Simulation summary

1. beta-Ga2O3 (C2/m), Hf on Ga's site next to Li on Ga's site, charge -1, on the Ga site with 6 O at 1.94 to 2.07 Å: r²SCAN (remark: such values missed their lab check) O 1s binding energy shift relative to defect-free bulk in the initial-state approximation (single atom 1.3 Å from the defect centre) -0.74 eV, O 1s binding energy shift relative to defect-free bulk in the initial-state approximation (single atom 1.6 Å from the defect centre) -0.78 eV, O 1s binding energy shift relative to defect-free bulk in the initial-state approximation (single atom 2.4 Å from the defect centre) -1.23 eV, O 1s binding energy shift relative to defect-free bulk in the initial-state approximation (single atom 2.5 Å from the defect centre) -1.05 eV, O 1s binding energy shift relative to defect-free bulk in the initial-state approximation (single atom 2.6 Å from the defect centre) -0.07 eV, O 1s binding energy shift relative to defect-free bulk in the initial-state approximation (single atom 2.7 Å from the defect centre) -0.35 eV
2. ordered Hf0.5Zr0.5O2 (Pc), defect pair of a fluorine-for-oxygen substitution and a lanthanum-for-hafnium substitution (F_O–La_Hf), polar orthorhombic polymorph, (001) planes occupied alternately by hafnium and zirconium, defect of net charge 0 at the oxygen position 2.04 to 2.13 Å from 2 Hf and 2.17 Å from 1 Zr: r²SCAN (remark: such values missed their lab check) O 1s binding energy shift relative to defect-free bulk in the initial-state approximation (single atom 2.2 Å from the defect centre) -0.21 eV, O 1s binding energy shift relative to defect-free bulk in the initial-state approximation (single atom 2.3 Å from the defect centre) -0.27 eV, O 1s binding energy shift relative to defect-free bulk in the initial-state approximation (single atom 2.5 Å from the defect centre) -0.19 eV, O 1s binding energy shift relative to defect-free bulk in the initial-state approximation (single atom 2.7 Å from the defect centre) -0.21 eV, O 1s binding energy shift relative to defect-free bulk in the initial-state approximation (single atom 2.9 Å from the defect centre) 0.03 eV, O 1s binding energy shift relative to defect-free bulk in the initial-state approximation (single atom 3.2 Å from the defect centre) 0.00 eV
3. antiferrodistortive SrTiO3, cadmium-for-titanium substitution (Cd_Ti), charge state -2: r²SCAN (remark: such values missed their lab check) initial-state chemical shift of the O 1s binding energy with respect to the defect-free host, averaged over 6 atoms located 2.2 Å from the center of the defect -0.17 eV
4. cubic Y2O3 (Ia-3), defect pair of a hafnium-for-yttrium substitution and interstitial oxygen (Hf_Y–O_i), charge state +1, at the Y site coordinated by 6 O at 2.25–2.33 Å: r²SCAN (remark: such values missed their lab check) O 1s binding energy shift relative to defect-free bulk in the initial-state approximation (single atom 1.1 Å from the defect centre) 3.03 eV, O 1s binding energy shift relative to defect-free bulk in the initial-state approximation (single atom 1.5 Å from the defect centre) 2.91 eV, O 1s binding energy shift relative to defect-free bulk in the initial-state approximation (single atom 2.2 Å from the defect centre) 0.46 eV, initial-state O 1s core-level binding-energy shift relative to the perfect crystal (single atom 2.3 Å from the defect center, lower value of the 2 inequivalent sites at that distance) 0.43 eV, O 1s BE shift vs. defect-free bulk in the initial-state approximation (single atom 2.3 Å from the defect centre, higher-valued of 2 environments at this distance) 0.57 eV, O 1s binding energy shift relative to defect-free bulk in the initial-state approximation (single atom 2.9 Å from the defect centre) 0.49 eV